N2H4 adsorbed on the (111) face of iridium with an existing adlayer of 3.1 acac/nm², 1.61 nm² cell, acac: acetylacetonate by optB88-vdW//rev-vdW-DF2 (remark: the same calculation in rev-vdW-DF2 missed its lab check on clean surfaces; the layer rearranges into a higher form than its reference, and a lower one may exist; the layer has a lower arrangement that the search missed; the search may have missed a lower arrangement of the layer) → energy of adsorption (negative = exothermic) -1.46 eV